Simulation summary

According to r²SCAN+D3(BJ), Ba2ZnSbO6 (space group Fm-3m) has a formation energy of -2.2 eV/atom.

According to HSE12s, Au1 Pd1 Sc2 (space group Fm-3m, #225) has a density of states within about 0.2 eV of the Fermi level of 0.537 states/eV per atom and a mean Fermi velocity of 7.197 10⁵ m/s.

According to DFT-PBEsol, MgScTi (space group P3m1) has a lowest optical phonon at the zone centre (negative if imaginary) of 102.9 cm⁻¹, a resistivity from phonons at 300 K (in the basal plane) of 115.8 μΩ cm, a resistivity from phonons at 300 K (along c) of 147.4 μΩ cm, an electron-phonon coupling constant λ of 0.552 and an electrons' mean free path at 300 K of 2.162 nm.

At the MACE-MPA-0 (machine-learned potential) level, Sc1 Si4 Zr1 (space group F-43m, #216) shows a lowest optical phonon at the zone centre (negative if imaginary) of 81.41 cm⁻¹.